Calculated properties

| compound | symmetry | functional | minimum nearest-neighbour distance [Å] |
|---|---|---|---|
| monoclinic ordered In0.5Ga0.5Sb | Cm, monoclinic | PBEsol | 2.815 |